First-principles data

* AuBaMg₂Si(100) slab in I4mm, thickness t = 6.8 Å: DFT-PBEsol vacuum work function 3.51 eV
* MnNa₂NiO₄ in P2/m, neutral vacant Mn site (VMn), 32-atom cell, chemical potentials of the pure elements: hybrid DFT (HSE06) (remark: doubtful: it includes the strain energy of another functional's geometry) formation energy 7.89 eV
* Ge₂Si₂Ti₃V in Pmmm, neutral vacant Ge site (Va_Ge), supercell size: 32 atoms: DFT-PBEsol average DOS within approximately ±0.4 eV of the Fermi level 0.743 states/eV per atom
* MgPSe₃, ultrathin sheet: SevenNet-l3i5 (machine-learned potential) heat of formation -0.61 eV per atom